DFT results

rev-vdW-DF2 predicts that an ordered monolayer of the thiol C11H22S (R-SH → RS* + ½ H2, R = undec-10-enyl) on bare RuAl(110) surface (remark: this kind of calculation missed its lab check; r2SCAN+rVV10's magnetism here may be an artefact) has a most stable coverage by energy per molecule (among 3.19, 3.99 and 5.32) of 3.99 molecules/nm². PBE0-D3(BJ)//ωB97X-D3(BJ) gives the gas-phase dissociation YCp2Br → YCpBr + Cp (remark: not checked against measurements) a bond dissociation energy (BDE) at 0 K of 4.46 eV.